Simulation summary

| Compound | Symmetry | Case | Functional | Result |
|---|---|---|---|---|
| LiMnVF6 | P4_2nm | (100) face, outermost layer 3 F, subsurface LiMnV | r2SCAN+U | magnetic moment within the atomic spheres of the uppermost Mn atoms 4.05 Bohr magnetons; magnetic moment within the atomic spheres of the uppermost V atoms 1.48 Bohr magnetons |
| HfMnSi | Pnma | (101) face, outermost layer HfSi, subsurface Hf | DFT-r2SCAN | magnetic moment within the atomic spheres of the uppermost Mn atoms 3.33 Bohr magnetons |
| half-Heusler YbPdBi | - | (110) face, outermost layer YbPdBi, subsurface YbPdBi | r2SCAN+rVV10 | magnetic moment within the atomic spheres of the uppermost Yb atoms 0.26 Bohr magnetons |
| La4MnOS6 | P6_3mc | (10-10) face, outermost layer a half layer of Mn, subsurface S | DFT-r2SCAN | magnetic moment within the atomic spheres of the uppermost Mn atoms 4.02 Bohr magnetons |
| distorted infinite-layer CaFeO2 | - | (110) face, outermost layer a half layer of Fe, subsurface O | r2SCAN+U | magnetic moment within the atomic spheres of the uppermost Fe atoms 3.17 Bohr magnetons |
| Cu2FeSiS4 | Pmn21 | (120) surface, ending in CuS over SiS and CuS | DFT-r2SCAN | magnetic moment within the atomic spheres of the uppermost Fe atoms 2.93 Bohr magnetons |
| CmPt2 | Fd-3m | (311) surface, ending in half a plane of Pt over Cm | DFT-r2SCAN | sphere-integrated magnetic moment of the outermost Cm atoms 6.86 Bohr magnetons |
| LaCo2As2 | I4/mmm | (101) face, outermost layer As, subsurface Co | DFT-r2SCAN | magnetic moment within the atomic spheres of the uppermost Co atoms 0.81 Bohr magnetons |
| BaMoF6 | P-1 | (01-1) face, outermost layer F, subsurface F, F and BaMo | r2SCAN+U | magnetic moment within the atomic spheres of the uppermost Mo atoms 1.07 Bohr magnetons |
| SrOsO3 | Pnma | (100) surface, ending in 2 O over Sr | DFT-r2SCAN | magnetic moment within the atomic spheres of the uppermost Os atoms 0.50 Bohr magnetons |
| MgTaCoIr | F-43m | (110) face, outermost layer MgTaCoIr, subsurface MgTaCoIr | DFT-r2SCAN | magnetic moment within the atomic spheres of the uppermost Co atoms 1.57 Bohr magnetons |
| ordered Ba0.5Ca0.5Fe2O4 | P-31m | (0001) face, outermost layer a half layer of BaO2, subsurface 2 Fe | r2SCAN+U | magnetic moment within the atomic spheres of the uppermost Fe atoms 3.64 Bohr magnetons |